r2SCAN+rVV10 predicts that a lone Pt adatom at a step of Cu(100) whose edge runs along a close-packed row has a closest Cu contact distance at the base of the step of 2.47 Å, a Bader partial charge at the base of the step of -0.58 e and a Hirshfeld local magnetic moment magnitude at the bottom of the step of 0.00 μ_B.